First-principles data

Crystal & System & Theory & E_LUMO of the reacted slab (E_vac = 0, any gas product removed) [eV] \\
\hline
hydroxylated (101) face of α-cristobalite (SiO2) bearing 4.9 Q³ silanols per nm² & etch step (*O)3Si(CH3) + OH(g) → (*O)3Si(CH2•) + H2O(g) (OH• taking H), simulation cell of 1.63 nm² & HSE06-D3(BJ)//r²SCAN+rVV10 & -2.91 \\